Computed values

crystal & space group & case & method & remark & result & expt. \\
\hline
hexagonal LaRh$_3$Al$_2$ & P6/mmm, no. 191 & - & HSE06 & - & elastic constant C$_{33}$ 260.9 GPa; elastic constant C$_{44}$ 71.41 GPa; Poisson's ratio (Voigt–Reuss–Hill average) 0.275; longitudinal wave velocity of the polycrystalline aggregate 5.609 km s⁻¹; polycrystalline transverse sound velocity 3.123 km s⁻¹; Debye temperature from elastic constants 400.8 K & - \\
Ca3MgO & Pm-3m & - & PBEsol & - & crystal density 2.236 g/cm^3; mean nearest-neighbour distance 2.665 Å; lattice parameter along the a axis 4.922 Å; ⟨d⟩ from the Ca site to its 2 NNs 2.461 Å & - \\
cubic Rb$_2$SeCl$_6$ & Fm-3m, no. 225 & - & r²SCAN & - & minimum optical phonon frequency ω$_{min}$ at the Γ point (imaginary modes negative) 41.79 cm^-1; average lattice thermal conductivity at 300 K 0.576 W/(m K); Tr(κ$_L$)/3 at 300 K with zero isotopic mass variance 0.604 W/(m K) & - \\
Mn3FeNi2 & P4/mmm & - & BLYP & doubtful: the cells may be in different spin or electronic states, so their differences needn't come from the stated change & magnetic moment 2.4 Bohr magnetons per atom & - \\
tetragonal SrMgZnGa$_2$ & I-4m2, no. 119 & +1.5% biaxial strain in (110), no Poisson relaxation & HISS & - & calculated E$_g$ 0.0 eV & - \\
tetragonal Nb$_5$Mo$_3$ & P4/mmm, no. 123 & pressure: 6 GPa & HSE06 & - & calculated E$_g$ 0.0 eV & - \\
trigonal FeIr$_2$ & P-3m1, no. 164 & - & HSE06 & - & magnetic moment 1.1 Bohr magnetons per atom & - \\
cubic ScPdNiGa & F-43m, no. 216 & - & r²SCAN & - & enthalpy of formation -0.7 eV/atom & - \\
orthorhombic TiAgZnAl & Pmmm, no. 47 & - & PBEsol & - & D(E) averaged from about 0.2 eV below to about 0.2 eV above E$_F$ 0.666 states/eV per atom; Fermi velocity averaged over the Fermi surface 3.910 10⁵ m/s; arithmetic mean of the Voigt and Reuss shear moduli 49.03 GPa; E$_{Hill}$ 129.2 GPa; Poisson's ratio (Voigt–Reuss–Hill average) 0.317; longitudinal wave velocity of the polycrystalline aggregate 5.244 km s⁻¹ & - \\
La2AgAl7 & P4mm & - & r²SCAN & - & lattice parameter along the a axis 4.359 Å; lattice parameter c 11.13 Å; crystal density 4.514 g/cm^3; mean nearest-neighbour distance 2.731 Å & - \\
InAl3N4 & Pmm2 & - & HSE06 & - & cell volume per atom 11 Å3/atom & - \\
cubic MgScNi$_4$ & F-43m, no. 216 & - & r²SCAN & - & cell volume per atom 13 Å3/atom & - \\
trigonal MgLaCu$_2$Ge$_2$ & P-3m1, no. 164 & keeping the MgLaPd$_2$Ge$_2$ lattice & TM & - & D(E) averaged from about 0.2 eV below to about 0.2 eV above E$_F$ 0.401 states/eV per atom & - \\
Ti3InN & Pm-3m & +1% biaxial strain in the (001) plane & vdW-DF3-opt1 & - & cell volume per atom 14 Å3/atom & - \\
hexagonal Mo$_4$Ni$_3$ & P6/mmm, no. 191 & - & HSEsol+SOC & - & D(E) averaged from about 0.2 eV below to about 0.2 eV above E$_F$ 0.630 states/eV per atom & - \\
tetragonal BaSrCa$_2$P$_2$O & I4mm, no. 107 & - & HSE06 & - & cell volume per atom 25 Å3/atom & - \\
MgGaScSe₂Te₂ & C2, No. 5 & - & r²SCAN+rVV10 & - & cell volume per atom 30 Å3/atom & - \\
hexagonal Ca$_3$As$_2$P & P-62m, no. 189 & - & r²SCAN+rVV10 & - & cell volume per atom 25 Å3/atom & - \\
tetragonal MnSnAl & P4$_2$/mmc, no. 131 & - & PBEsol & - & cell volume per atom 18 Å3/atom & - \\
orthorhombic Mg$_3$Rh$_2$Ir & Cmmm, no. 65 & - & PBEsol & - & calculated E$_g$ 0.0 eV & - \\
tetragonal PbGeSe$_2$ & P4/nmm, no. 129 & - & HSE06 & - & cell volume per atom 27 Å3/atom & - \\
orthorhombic Sc$_3$VO$_4$Cl$_4$ & Fmm2, no. 42 & - & r²SCAN+D3(BJ) & - & enthalpy of formation -3.0 eV/atom & - \\
tetragonal LaPtSn$_2$Si & I4mm, no. 107 & - & HSE06 & - & enthalpy of formation -0.8 eV/atom & - \\
rhombohedral CdMg$_4$S$_4$Se & R3m, no. 160 & - & r²SCAN & - & minimum optical phonon frequency ω$_{min}$ at the Γ point (imaginary modes negative) 35.32 cm^-1 & - \\
orthorhombic TiNbSiGe & Pmm2, no. 25 & - & HSE06 & doubtful & D(E) averaged from about 0.2 eV below to about 0.2 eV above E$_F$ 0.417 states/eV per atom; Fermi velocity averaged over the Fermi surface 5.982 10⁵ m/s & - \\
trigonal RuMoSi$_4$C$_6$ & P3m1, no. 156 & - & r²SCAN & - & enthalpy of formation 0.1 eV/atom & - \\
WMo2C3 & Cm & - & PBEsol & - & intrinsic resistivity at 300 K 9 micro-ohm cm & - \\
SnGeSi4 & P3m1 & at 4 GPa & TASK & - & calculated minimum direct band gap 1.062 eV & - \\
chalcopyrite CuInS2 & I-42d & - & PET-OMAD-S (machine-learned potential) & - & bulk modulus B$_0$ 72 GPa & bulk modulus = 71.1 GPa (chalcopyrite) \\
monoclinic methane & C2/c, no. 15 & - & r²SCAN+D3(BJ) & - & minimum optical phonon frequency ω$_{min}$ at the Γ point (imaginary modes negative) 50.61 cm^-1 & - \\
trigonal TaSn$_2$S$_2$Se$_4$ & P3m1, no. 156 & - & rVV10 & - & cell volume per atom 25 Å3/atom & - \\
Sc5Au & C2/m & - & HSE06 & - & enthalpy of formation -0.3 eV/atom & - \\